transition-state theory on r2SCAN+rVV10 run on SiO2 (amorphous), reaction Si-O + NH3 → Si-NH2 + H-O of one molecule with one Si-O bond, one site selected for a low-lying transition state and product, d(Si–O) = 1.65 Å, ∠Si–O–Si = 157°, attacked Si with 4 O neighbors, leaving O with 2 Si (remark: not checked against measurements; a learned potential made the glass; may be several orders of magnitude too high; no tunnelling or back reaction) finished: log10(k/s⁻¹) at 25 °C, with the molecule already next to the bond = 4.8, log₁₀ of the pseudo-first-order rate constant per bond in s⁻¹, in equilibrium with gas at 1 bar and 25 °C = -0.2